First-principles data

1. Mo₅Si₃ (pentamolybdenum trisilicide) [C2/c], Li substituting for Si (next to 8 Mo and 2 Si), sublattice concentration 1/12: r²SCAN near-Fermi-level density of states (DOS, window half-width ≈ 0.4 eV) 0.581 states/eV per atom